GGA-PBEsol run on Hf₂MnRh (space group #123) finished: cell volume per atom = 15.9 Å^3/atom
r²SCAN run on Au₅Zn₄Ge (space group #123) finished: cell volume per atom = 16.2 Å^3/atom
HSE06 run on Hf₂N₂O (space group #139) finished: cell volume per atom = 17.1 Å^3/atom
MACE-MPA-0 (machine-learned potential) run on Mg₂TiO₄ (space group #2) finished: cell volume per atom = 12.1 Å^3/atom
GGA-PBEsol run on CaBiS2Cl (space group C2/m) finished: cell volume per atom = 25.7 Å^3/atom
MACE-MPA-0 (machine-learned potential) run on Ru₄Ir₄Ni (space group #139) finished: cell volume per atom = 14.0 Å^3/atom
GGA-PBEsol run on Al6N5As (space group P31m) finished: cell volume per atom = 11.9 Å^3/atom
PET-OMat-S (machine-learned potential) run on Fe₂ZnAl (space group #123) finished: cell volume per atom = 12.6 Å^3/atom
GGA-PBEsol run on Hf₂Co₄Ga₃ (space group #12) finished: cell volume per atom = 13.6 Å^3/atom
r²SCAN run on AgGaSeS (space group #7) finished: cell volume per atom = 23.2 Å^3/atom
r2SCAN+rVV10 run on Ca₄Tl₄S₄Br₃Cl (space group #160) finished: cell volume per atom = 28.7 Å^3/atom
r2SCAN+D3(BJ) run on As₃SbSe₂Te₄ (space group #8) (remark: doubtful: the cell's symmetry or starting geometry may have kept it from a lower structure) finished: cell volume per atom = 27.4 Å^3/atom
HSE06 run on Zr₆AlGaP (space group #174) finished: cell volume per atom = 20.1 Å^3/atom
MACE-MPA-0 (machine-learned potential) run on CaLa₂Ni₂ (space group #65) finished: cell volume per atom = 26.6 Å^3/atom
GGA-PBEsol run on HfZr₃P₃O (space group #71) finished: cell volume per atom = 16.3 Å^3/atom
EAM (force field) run on Ti₂Ni₂Al (space group #127) finished: cell volume per atom = 15.5 Å^3/atom
r²SCAN run on MgZr6Bi2 (space group P-62m) finished: cell volume per atom = 23.5 Å^3/atom
r²SCAN run on Al₅NAs₄ (space group #8) finished: cell volume per atom = 19.7 Å^3/atom
GGA-PBEsol run on ZnCdHgS₃ (space group #9) finished: cell volume per atom = 22.9 Å^3/atom
SevenNet-0 (machine-learned potential) run on Co₆BSn₂ (space group #225) finished: cell volume per atom = 12.1 Å^3/atom
SevenNet-0 (machine-learned potential) run on ZrCoSi₃ (space group #65) finished: cell volume per atom = 15.0 Å^3/atom
GGA-PBEsol run on YScCr₂O₈ (space group #119) finished: cell volume per atom = 12.2 Å^3/atom
MACE-MPA-0 (machine-learned potential) run on Fe₂Ni₅ (space group #15) finished: cell volume per atom = 11.2 Å^3/atom
PET-OMat-S (machine-learned potential) run on Mg₂SeTe (space group #160) finished: cell volume per atom = 30.6 Å^3/atom
GGA-PBEsol run on La8Ga6AlTl (space group Fmm2) finished: cell volume per atom = 27.4 Å^3/atom
r²SCAN run on HfPd₂Au₆ (space group #12) finished: cell volume per atom = 17.1 Å^3/atom
MACE-MPA-0 (machine-learned potential) run on Nb₂TeS₂ (space group #8) (remark: doubtful: it relaxed to a cell whose proportions differ from the given one's by over 8%) finished: cell volume per atom = 23.3 Å^3/atom
GGA-PBEsol run on Co₅Rh₂Ni (space group #8) finished: cell volume per atom = 11.4 Å^3/atom
r2SCAN+SOC run on Zr₄NbGa₃ (space group #140) finished: cell volume per atom = 19.2 Å^3/atom
PET-OMat-S (machine-learned potential) run on BaCo₂Ga₅ (space group #71) finished: cell volume per atom = 19.2 Å^3/atom
GGA-PBEsol run on La3Pt4Zn2Cd2 (space group Imm2) finished: cell volume per atom = 21.1 Å^3/atom
PET-OMAD-S+D3(BJ) (machine-learned potential) run on Rh2P2SeS (space group P21) finished: cell volume per atom = 15.0 Å^3/atom